formula, system, theory, length of the new Si-Si bond in the product (shorter of two) [Å], length of the new Si-Si bond in the product (longer of two) [Å]
otherwise H-saturated Si(110), "reaction Si3H8(g) → Si2H5* + SiH3* (dissociative adsorption) at two top atoms that face each other across a trough (bare Si and bare Si), 1.25 nm² slab cell", r2SCAN+rVV10, 2.36, 2.36